First-principles data

Compound & Case & Functional & Calculated minimum direct band gap [eV] \\
\hline
BN & sheet, -1.2% uniaxial strain along a shortest lattice vector & DFT (PBE) & 4.717 \\